When substitutional silicon on the hafnium site next to substitutional fluorine on the oxygen site in m-HfO₂ (charge 0, spin 1/2, on the O site with 3 Hf at a mean 2.08 Å, about C1 symmetry, nucleus: F with 2 Hf at 2.07 to 2.19 Å, part of the defect, 2.54 Å from the atom with the most spin) is calculated with PBEsol on HSE06 geometries, the Voronoi spin population of the atom is 0.047 electrons.